amorphous Ga-Zn oxide (Ga:Zn = 1:2), Zn atom (bonded to 4 O; to 5 O without the defect; 2.70 Å from the defect) at interstitial H (charge -1; as H on metal; nearest metals Zn at 1.7 Å, Zn at 1.8 Å, Zn at 2.7 Å, Zn at 3.0 Å and Zn at 3.3 Å)
functional: r2SCAN meta-GGA
remark: not checked against measurements; a learned potential made the glass; usually not the lowest form at this charge; includes a lasting rearrangement of the glass; without the cell's charged background, about 0.2 eV higher per unit of positive charge; with the core hole its sign may differ
initial-state Zn 1s binding-energy shift (relative to its element's mean in the defect-free film): 0.35 eV
initial-state Zn 1s binding-energy shift (relative to the same atom without the defect): 0.31 eV

SiC (F-43m, no. 216), Nb_Si at the C core of the 30° Shockley partial dislocation, Burgers vector 1/6⟨112⟩, line along ⟨110⟩, glide plane (111), core structure: glide set, with its core atoms paired along the line, one defect per 12.3 Å of line
functional: HSE06 on r2SCAN geometries
remark: the same calculation in r2SCAN missed its lab check in Si
binding energy to the dislocation (positive if they attract, Fermi level 0.53 eV above the valence band): 0.94 eV
binding energy to the dislocation (positive if they attract, Fermi level 2.23 eV above the valence band): 1.89 eV

bare TiN (100) substrate, C atom (in C4H10Ga; bonded to 3 H and C; one of 2 alike) of the adsorbed product of the step GaEt3 → GaEt2* + Et*, coverage = 0.86/nm2
functional: r2SCAN on r2SCAN+rVV10 geometries
remark: the product may have lower forms
Bader charge of C (ground state): 0.01 e
range of the initial-state C 1s shifts over the like atoms (highest less lowest): 0.08 eV

rutile TiO2, complex of a substitutional magnesium impurity at the titanium site and the oxygen vacancy, charge -1, spin 1/2, about C1 symmetry, nucleus: Ti with 6 O at 1.92 to 2.00 Å, 3.58 Å from the atom with the most spin, mean of 2 alike
functional: HSE06 hybrid DFT
remark: hardly checked against measurements for such a metal; much of the isotropic part may be the PAW potential's error; the orbital term is left out, and may be large
principal ⁴⁷Ti hyperfine value (smallest in size): -1.79 MHz
principal ⁴⁷Ti hyperfine value (middle in size): -2.06 MHz
principal ⁴⁷Ti hyperfine value (largest in size): -3.06 MHz
core-polarization part of the isotropic ⁴⁷Ti hyperfine coupling: 1.00 MHz

N_O + H near the interface of amorphous Al2O3 on amorphous InGaZnO4, z = 2.7 Å into amorphous Al2O3, with z = 0 at interface 1
functional: HISS
remark: one site in one model; includes a wider rearrangement of the stack; not checked against measurements
binding energy (positive if bound) relative to a free H atom (charge +1 before and after): 3.56 eV
binding energy (positive if bound) relative to a free H atom (charge 0 before and after): 4.45 eV
binding energy (positive if bound) relative to a free H atom (Fermi level at the CBM of amorphous InGaZnO4): 2.78 eV

alpha-GaN, substitutional calcium impurity at the gallium site, charge 0, spin 1/2, about Cs symmetry, nucleus: Ga with 4 N at 1.93 to 1.96 Å, 1.96 Å from the atom with the most spin, mean of 2 alike
functional: r2SCAN on HSE06 geometries
remark: the isotropic part lacks core polarization; in a test radical the isotropic part was over 25% off the all-electron value
isotropic ⁶⁹Ga hyperfine coupling a: -90.1 MHz
axial ⁶⁹Ga hyperfine coupling b (A∥ = a + 2b): 2.16 MHz

Si0.5Ge0.5(100)-(2×1), with one H on each dimer atom, N atom (in C6H18AlN3; bonded to 2 C and Al; one of 2 alike) of reacted Al(NMe2)3 (inserted into a surface Ge-Si bond), coverage 0.82 per nm²
functional: r2SCAN ΔSCF on r2SCAN+rVV10 geometries
remark: not checked against measurements; one random arrangement of the alloy; other products may be lower
core-level N 1s binding-energy shift (relative to N bonded to 2 C and Al in gaseous Al(NMe2)3): -1.36 eV
initial-state part of the N 1s shift (relative to N bonded to 2 C and Al in gaseous Al(NMe2)3): -0.05 eV
final-state (screening) part of the N 1s shift (relative to N bonded to 2 C and Al in gaseous Al(NMe2)3): -1.31 eV

fcc Al Σ9 (221)/[1-10] symmetric tilt GB with Cd substituted for Al, one cadmium atom for every 0.48 nm² of grain boundary, elongated normal to it at 0 K with transverse dimensions constrained, 80-site bicrystal of least width 5.6 Å, boundaries separated by 14 Å, strain based on the clean bicrystal's length, positive values tensile
functional: GGA-PBEsol
remark: not fully relaxed
normal stress (at 24% strain): 5.5 GPa

decomposition of surface-bound CO to atomic C and O on the aluminum-terminated (100) facet of NiAl
functional: r2SCAN+rVV10//rev-vdW-DF2
remark: the same calculation in rev-vdW-DF2 missed its lab check
activation barrier from the adsorbed reactant: 0.53 eV
energy of the transition state relative to the gas-phase reactant: -1.51 eV

an O vacancy near the interface of orthorhombic HfO2(100) on amorphous SiO2, 5.8 Å into the orthorhombic HfO2 from interface 1, at a site bonded to 3 Hf, Fermi level at the VBM of orthorhombic HfO2, against O2 molecules
functional: r2SCAN meta-GGA
remark: one site in one model; not checked against measurements
formation energy (charge +2): 0.65 eV
formation energy (charge +1): 3.52 eV
formation energy (charge 0): 6.88 eV
formation energy (charge -1): 11.33 eV
formation energy (charge -2): 15.85 eV

glassy AlF3, ligand transfer F* + BCl3 → Cl* + BFCl2, which hands Cl to a top Al atom (originally bonded to 5 F), periodic surface cell, 1.39 nm² in area
functional: ωB97M-V//r2SCAN+rVV10
remark: not checked against measurements; one site of one small amorphous model
adsorption energy before reaction (negative if bound): -0.70 eV
reaction energy (from the separated reactants to the separated products): -0.32 eV
reaction energy (from the separated reactants to the adsorbed products, before desorption): -0.98 eV
desorption energy of the gaseous product: 0.67 eV

hydroxylated monoclinic HfO2(-111), with 2.3 terminal OH and 2.3 bridging OH per nm², Cl atom (in Cl3HMoO; bonded to Mo) of the adsorbed product of the step O-MoCl4* + H2O → O-MoCl3(OH)* + HCl (earlier: MoCl5 binds at O-H and loses Cl as HCl), coverage 0.76 per nm²
functional: r2SCAN ΔSCF on r2SCAN+rVV10 geometries
remark: its lab check passed, but had no case like this; the product may have lower forms
core-level Cl 2p3/2 binding energy (from the vacuum level of the adsorbate-free surface, calibrated to one measured line): 203.67 eV

amorphous mixed oxide of indium, gallium and zinc in the atomic proportions 4:1:1, O atom (bonded to 3 In and 1 Zn; 2.61 Å from the defect) at an O vacancy with one H 3.6 Å away (charge -1; as H on metal; the missing O was bonded to 2 In, 1 Ga and 1 Zn; the metals nearest to the vacant site are Zn at 1.8 Å, In at 1.8 Å, Zn at 2.5 Å, In at 2.7 Å and In at 3.5 Å)
functional: LAK on r2SCAN geometries
remark: such values missed their lab check; a learned potential made the glass; it may ionize in a larger cell; metals trap two of the electrons, and in HSE06 such forms are almost never as stable as charge +1
quadrupole coupling C_Q of ¹⁷O: 2.22 MHz

Hf2Si2O5N2 glass, reaction Hf-N + H2 → Hf-H + H-N of one molecule with one Hf-N bond, for a single 2.05 Å bond selected for its low transition-state energy, attacked Hf coordinated by 4 O and 1 N, leaving N by 1 Si and 2 Hf at 99° and 122° to that bond
functional: r2SCAN+rVV10
remark: this method missed its lab check on reaction energies; a learned potential made the glass; other bonds change too; the search is unsure in glasses with a metal; the attacked bond doesn't fully break
reaction energy (from the free gas and the empty glass, negative if favourable): 0.04 eV

bare Cu(111) surface, surface Cu atom (bonded to 9 Cu, and to C of the adsorbate; 0.1 Å above the adsorbate-free surface's top heavy atom; one of 5 alike) beside the adsorbed product of the step ZnEt* → Zn* + Et* (earlier: ZnEt2 dissociates at its bond to Et), coverage = 1.14/nm2
functional: RPBE ΔSCF on r2SCAN+rVV10 geometries
remark: its lab check passed, but had no case like this; the product may have lower forms
core-level Cu 2p3/2 binding energy (from the Fermi level, calibrated to one measured line): 932.65 eV
core-level Cu 2p3/2 binding-energy shift (relative to the substrate's own line): -0.16 eV

substitutional Ga on an Hf site near the amorphous HfO2/amorphous InGa3Zn2O8 interface, z = 0.8 Å into a-HfO2 (z = 0 at interface 2), bonding neighbors: 6 O
functional: HSE06 hybrid DFT
remark: one site in one model; a metastable level; involves a charge at which the stack's own anions bond to each other; this method missed its lab check
transition level above valence band of amorphous InGa3Zn2O8 (+1/0): 1.80 eV
transition level below conduction band of amorphous InGa3Zn2O8 (+1/0): 1.06 eV
transition level above valence band of amorphous HfO2 (+1/0): 1.73 eV
transition level below conduction band of amorphous HfO2 (+1/0): 3.83 eV

Al3InP4 (P-43m, no. 215), substitutional magnesium impurity at the aluminum site, ordered phase of the alloy
functional: r2SCAN with HSE06 band edges
remark: a further charge may be stable; this method missed its lab check
highest stable charge: 0.00 e
lowest stable charge: -1 e

gallium zinc oxide (amorphous, 5 Ga per 1 Zn), O atom (of a hydroxyl; neighbours Ga at 1.87 Å (which has 4 O), Ga at 1.91 Å (4 O); H at 1.009 Å; 1.01 Å from the defect) at interstitial H (charge +1; as a hydroxyl; nearest metals Ga at 2.4 Å, Ga at 2.5 Å, Ga at 2.5 Å, Zn at 3.0 Å and Ga at 3.1 Å)
functional: LAK with a full core hole on r2SCAN geometries
remark: such values missed their lab check; a learned potential made the glass
shift of the onset of the O K-edge absorption (relative to the same atom without the defect): 2.41 eV
shift of the centroid of the O K-edge absorption (relative to the same atom without the defect): 1.20 eV

amorphous In-Ga-Zn oxide (In:Ga:Zn = 3:1:1), O atom (bonded to 2 In and 1 Zn; 2.89 Å from the defect) at an O vacancy holding one H (charge +1; as H on metal; the missing O was bonded to 3 In and 1 Zn; nearest metals In at 2.1 Å, In at 2.2 Å, Zn at 2.2 Å, In at 2.4 Å and Ga at 2.9 Å)
functional: HSE06 on r2SCAN geometries
remark: such values missed their lab check; a learned potential made the glass
quadrupole coupling C_Q of ¹⁷O: 5.91 MHz

hydroxylated wurtzite ZnO(0001), with 5.6 bridging OH per nm², surface Zn atom (bonded to 4 O; 1.2 Å below the adsorbate-free surface's top heavy atom; one of 3 alike) beside the adsorbed product of the step O-H* + InMe2(dmp) → O-InMe(dmp)* + CH4 (dmp = 3-dimethylaminopropyl), coverage 0.92 per nm²
functional: r2SCAN ΔSCF on r2SCAN+rVV10 geometries
remark: its lab check passed, but had no case like this; the slab has an unscreened polarization field; the product may have lower forms
final-state (screening) part of the Zn 2p3/2 shift (relative to the substrate's own line): 0.18 eV

(10-10) facet of LaCl3, reaction La* + 3 Cl* + 3 HCOOH(g) → La vacancy + La(HCOO)3(g) + 3 HCl(g) at a top La atom (originally bonded to 8 Cl), periodic surface cell, 1.96 nm² in area
functional: rev-vdW-DF2//r2SCAN+rVV10
remark: r2SCAN+rVV10 missed its lab check on which materials etch
overall reaction energy per atom removed: 4.12 eV

Nb4N3 (I4/mmm, no. 139), vacancy-mediated yttrium diffusion, Nb-substitutional, in a pair with V_Nb, rich limits at Δμ_i = 0 or zero vacancy formation energy, whichever is reached first, without other compounds
functional: r2SCAN meta-GGA
remark: this method missed its lab check; diffusion in real samples may be far faster
activation energy of diffusion with equilibrium vacancies (Nb-rich): 5.46 eV
activation energy of diffusion with equilibrium vacancies (N-rich): 3.83 eV

gallium zinc oxide (amorphous, 2 Ga per 1 Zn), Zn atom (bonded to 4 O at 1.90 to 2.00 Å), defect-free quenched configuration #4
functional: HSE06 on r2SCAN geometries
remark: such values missed their lab check; a learned potential made the glass
quadrupole coupling C_Q of ⁶⁷Zn: 16.8 MHz

HBr on chlorinated α-Al2O3(0001) whose surface carries 5.1 terminal Cl and 5.1 bridging OH groups per square nanometre, not dissociated, surface concentration 0.73E14 cm-2
functional: r2SCAN+rVV10
net Bader charge on the adsorbate: 0.01 e
vacuum level shift on adsorption: -0.24 eV

α-cristobalite SiO2(101) with 4.9 single silanols per nm², band of the O-H stretch of weakly hydrogen-bonded OH bonded to Si (one mode per cell) at the reacting site before the step Ta-O-H* + HfCl4 → Ta-O-HfCl3* + HCl (earlier: TaCl5 binds at O-H and loses Cl as HCl, then H2O replaces the grafted group's Cl with OH, releasing HCl (four times)), 1.6 nm² cell
functional: GGA-PBEsol
remark: such values missed their lab check in r2SCAN+rVV10
harmonic wavenumber: 3472 cm-1

nickel interstitial in amorphous Al3O3N, q = +1, mean over supercells
functional: r2SCAN meta-GGA
remark: a learned potential made the glass
Bader charge of Ni (at the start of migration): 0.53 e
net spin moment (at the start of migration): 1 μB
distance from Ni to its nearest atom (at the start of migration): 1.94 Å
strain energy of the glass (at the start of migration): 0.79 eV

amorphous Al2O3 on amorphous InGaZn4O7, Ga atom (bonded to 4 O at 1.83 to 1.90 Å; 3.0 Å from the defect's centre; 3.5 Å into the amorphous InGaZn4O7 from the interface) at an O vacancy (charge +2; 1.0 Å into the amorphous InGaZn4O7 from the interface) in a stack
functional: PBEsol ΔSCF on HSE06 geometries
remark: atoms' shifts narrowly missed their lab check; one small model of the interface; includes a wider rearrangement of the stack
core-level Ga 2p binding-energy shift (relative to the mean line inside the amorphous InGaZn4O7 without the defect): 0.27 eV
initial-state part of the Ga 2p shift (relative to the mean line inside the amorphous InGaZn4O7 without the defect): 0.31 eV
final-state (screening) part of the Ga 2p shift (relative to the mean line inside the amorphous InGaZn4O7 without the defect): -0.04 eV

V2N (P-31m, no. 162), substitutional cadmium impurity at the vanadium site, chemical-potential range limited by precipitation of the pure elements or by vacancies forming spontaneously, without other compounds as competing phases
functional: RPBE on r2SCAN geometries
remark: not checked against measurements
solution energy (V-rich, Cd from bulk Cd): 4.25 eV
solution energy (N-rich, Cd from bulk Cd): 2.98 eV

wurtzite ZnO containing 8.33 at.% cadmium relative to total cations, (0001) film, 0% biaxial strain, one Zn44Cd4O48 SQS, single-domain
functional: r2SCAN+rVV10
remark: this method missed its lab check
piezoelectric constant d33,f of a clamped film (along its normal): 6.55 pm/V

amorphous mixed oxide of indium, gallium and zinc in the atomic proportions 2:3:1, Ga atom (bonded to 6 O; to 4 O without the defect; 2.60 Å from the defect) at interstitial H (charge -1; as a hydroxyl; nearest metals Zn at 2.3 Å, Zn at 2.4 Å, In at 2.6 Å, Ga at 2.6 Å and Ga at 2.7 Å)
functional: LAK on r2SCAN geometries
remark: such values missed their lab check; a learned potential made the glass; metals trap two of the electrons, and in HSE06 such forms are almost never as stable as charge +1; includes a lasting rearrangement of the glass
quadrupole coupling C_Q of ⁷¹Ga: -9.0 MHz

quartz-type GeO2, substitutional cobalt impurity at the germanium site
functional: DD-RSH-CAM
remark: less sure for a partly filled d or f shell; the host's gap may be too wide; this method missed its lab check
transition level above valence band (0/-1): 3.49 eV
transition level below conduction band (0/-1): 4.88 eV
transition level above valence band (-1/-2): 6.90 eV
transition level below conduction band (-1/-2): 1.47 eV

amorphous mixed oxide of indium, gallium and zinc in the atomic proportions 1:2:1, O atom (bonded to 1 In, 1 Ga and 1 Zn; to 1 In, 1 Ga and 2 Zn without the defect; 3.92 Å from the defect) at interstitial H (charge -1; as a hydroxyl; nearest metals Zn at 2.3 Å, Zn at 2.4 Å, Ga at 2.6 Å, Zn at 2.8 Å and Ga at 3.1 Å)
functional: r2SCAN meta-GGA
remark: not checked against measurements; a learned potential made the glass; metals trap two of the electrons, and in HSE06 such forms are almost never as stable as charge +1; without the cell's charged background, about 0.2 eV higher per unit of positive charge; with the core hole its sign may differ
initial-state O 1s binding-energy shift (relative to its element's mean in the defect-free film): -0.13 eV
initial-state O 1s binding-energy shift (relative to the same atom without the defect): -0.25 eV